Crystal & Space group & Case & Method & Result \\
\hline
GdNi4P2 & P42/mnm, #136 & (100) slab, half a layer of Gd termination above Ni & r2SCAN & surface relaxation Δz of the outer Gd atoms (relative to the slab center, outward positive) -0.14 angstrom \\
cesium bis(fluorosulfonyl)imide & P21/c, #14 & (001) slab, F termination above O & r2SCAN & surface relaxation Δz of the outer F atoms (relative to the slab center, outward positive) -0.09 angstrom \\
body-centered cubic magnesium & - & (100) slab, Mg termination above Mg & r2SCAN & surface relaxation Δz of the outer Mg atoms (relative to the slab center, outward positive) -0.01 angstrom \\
ordered Mg0.25Zn0.75O & Pmn21, #31 & (010) slab, Zn2O2 termination above MgZnO2 & r2SCAN & surface relaxation Δz of the outer O atoms (relative to the slab center, outward positive) -0.05 angstrom; surface relaxation Δz of the outer Zn atoms (relative to the slab center, outward positive) -0.31 angstrom \\
ordered PdPtSe0.5S1.5 & P-4m2, #115 & (114) slab, Pd2Pt2SeS3 termination above Pd2Pt2SeS3 & r2SCAN & surface relaxation Δz of the outer Pd atoms (relative to the slab center, outward positive) -0.31 angstrom; surface relaxation Δz of the outer S atoms (relative to the slab center, outward positive) -0.10 angstrom; surface relaxation Δz of the outer Pt atoms (relative to the slab center, outward positive) -0.42 angstrom; surface relaxation Δz of the outer Se atoms (relative to the slab center, outward positive) 0.11 angstrom \\
La3CoGaS7 & P63, #173 & (11-20) slab, half a layer of S termination above half a layer of Co2Ga2S2, half a layer of S, La, 2 S, S, LaS, La, La, LaS, S, 2 S, La and 2 S & r2SCAN & surface relaxation Δz of the outer S atoms (relative to the slab center, outward positive) -0.62 angstrom \\
MgZnO2 & Pmc21 & (010) surface, ending in ZnO over MgO & r2SCAN & surface relaxation Δz of the outer O atoms (relative to the slab center, outward positive) -0.06 angstrom; surface relaxation Δz of the outer Zn atoms (relative to the slab center, outward positive) -0.31 angstrom \\
cubic SrVO3 & Pm-3m, #221 & (110) slab, half a layer of O termination above SrVO & r2SCAN & surface relaxation Δz of the outer O atoms (relative to the slab center, outward positive) -0.21 angstrom \\